DFT results

* CdS in P6<sub>3</sub>mc: an optimally tuned hybrid (PBE-based, with a spin-orbit correction) computed direct–fundamental bandgap difference (optimally tuned hybrid functional) 0.00 eV
* PtBa in Cmcm: r²SCAN computed energy band gap 0.00 eV
* TiHfC<sub>2</sub> in R-3m: r²SCAN E<sub>f</sub> -0.99 eV atom⁻¹
* Ni<sub>6</sub>Sc<sub>2</sub>C in P4/mmm: r²SCAN D<sub>calc</sub> 7.13 g/cm3, ΔE vs. competing phases 38 meV per atom, energy of cohesion 5.15 eV atom⁻¹, total DOS at the Fermi energy 0.63 per eV per atom